At the PET-OMat-S (machine-learned potential) level, the (11-20) surface of Ga2Cu2ZrY in P-6m2 (8.5 Å film) shows an E_surf of 1.51 J/m2.
According to r2SCAN, the (11-20) surface of hexagonal Gd2O2S (5.7 Å film) has an E_surf of 1.29 J/m2.